DFT results

Calculations on Ga diffusion along the coincidence interface of Rh(111) with Ti-terminated TiN(111) (matched at 16:13 surface cells, rotated by 13.9°, TiN strained by -0.4% and -0.4%) with RPBE (remark: the same calculation in r2SCAN missed its lab check; an idealized interface; metastable, as the host can rebuild around the defect) yield an energy of the pair of substitutional Ga and a vacancy on Rh sites above the most stable state of Ga there of 1.28 eV.